Calculated properties

K2Ag8Te3Se3 (Pmm2), Rb substituting for K (19-fold site), 1 in 4 | PBEsol | substitution energy E_sub -0.03 eV
TaSn2Se6 (P-3m1), Sb substituting for Sn, 1 in 8 | PBE+D3(BJ) | substitution energy E_sub 0.74 eV
CSi₃ (P4̄m2), Al atom occupying a Si lattice site (AlSi) (next to 2 C), 1/24 substitution | PET-OMat-S (machine-learned potential) | substitution energy E_sub -0.29 eV
YScInN₃ (I4mm), Si atom occupying a N lattice site (SiN) (next to 4 In, 1 Sc and 1 Y), 1/15 substitution | rev-vdW-DF2 (remark: doubtful: it includes the strain energy of another functional's geometry) | substitution energy E_sub 4.18 eV
Si5C3 (P-43m), Mn substituting for Si (next to 4 Si), 1 in 20 | PBEsol | substitution energy E_sub 2.39 eV
clinocervantite (antimony(III,V) oxide), Se atom occupying a Sb lattice site (SeSb) (4-fold site), 1/12 substitution | PBE (remark: doubtful: it includes the strain energy of another functional's geometry) | substitution energy E_sub 3.12 eV
ZrSnSe3Te (P3m1), In substituting for Sn, 1 in 4 | rev-vdW-DF2 (remark: doubtful: it includes the strain energy of another functional's geometry) | substitution energy E_sub 0.06 eV
Hf₅C₂N₃ (C2/m), O atom occupying a N lattice site (ON) (site 2 of 2), 1/9 substitution | rSCAN (remark: doubtful: it includes the strain energy of another functional's geometry) | substitution energy E_sub -1.54 eV
Pt₅TlSi (P4/mmm), In atom occupying a Tl lattice site (InTl), (001) biaxial strain ε∥ = +2.25% (ordered-cell indexing), 1 of 4 sublattice sites | PET-MAD-S 1.6 (machine-learned potential) | substitution energy E_sub -1.45 eV
CdHgS2 (P-4m2), Au substituting for Cd, 1 in 8 | SevenNet-l3i5+D3(BJ) (machine-learned potential) | substitution energy E_sub 1.99 eV
WMo3S3Se5 (P3m1), Cl substituting for S (site 3 of 3), 1 in 9 | LDA (remark: doubtful: it includes the strain energy of another functional's geometry) | substitution energy E_sub 1.09 eV
NaLiNb₂O₆ (R3), Ti atom occupying a Nb lattice site (TiNb) (site 2 of 2), 1/8 substitution | PBE | substitution energy E_sub 1.77 eV